- TaN(10-11) surface reaction Ta(NH)F2* → Ta(NH)F* + F* (ε phase, N-terminated slab): rev-vdW-DF2 (remark: an earlier saddle may be higher) r(Ta···F) of the scissile bond in the transition structure 2.99 Å, imaginary frequency of the transition state (magnitude, rigid slab) 123 cm^-1, transition-state net Bader charge of the adsorbate -0.34 e, ZPE(TS) − ZPE(reactant state) -0.02 eV
- reaction TaF5* + AlI2* → TaF4* + AlFI2* on the Al-terminated Al3Ta(110) surface: rev-vdW-DF2 r(Ta···F) of the scissile bond in the transition structure 2.60 Å, TS F···Al distance (bond formation) 2.63 Å, imaginary frequency of the transition state (magnitude, rigid slab) 150 cm^-1, transition-state net Bader charge of the adsorbate -2.59 e, ZPE(TS) − ZPE(reactant state) -0.02 eV
- F atom transfer from adsorbed TaF4 to the Si-terminated TaSi2(10-12) surface, leaving TaF3*: rev-vdW-DF2 (remark: the barrier may be far too high, as the path may not begin at the reactant's lowest pose) r(Ta···F) of the scissile bond in the transition structure 2.72 Å, imaginary frequency of the transition state (magnitude, rigid slab) 46 cm^-1, transition-state net Bader charge of the adsorbate -0.84 e, ZPE(TS) − ZPE(reactant state) -0.02 eV